DFT results

compound; system; method; remark; specific resistance added to the clean boundary's [fΩ m²]; specific resistance [fΩ m²]; mean electron reflection probability [%]; Landauer conductance per area [×10¹⁵ S/m²]
Mg at the Σ11 (332)[1-10] symmetric tilt grain boundary in bcc Mo; substituting for Mo, 1.07 solute atoms per nm²; r2SCAN + Landauer transport; "this method missed its lab check on pure metals' clean boundaries; may not be converged"; 0; 0.914; 52.4; 0.5731